According to r2SCAN meta-GGA, Sb2 Ti1 [Pnma] has a field gradient Vzz (Ti) of -2.62 ×10²¹ V/m², a field gradient's asymmetry (Ti) of 0.27, a quadrupole coupling size (Ti) of 15.7 MHz and a highest NQR line (Ti) of 3.33 MHz.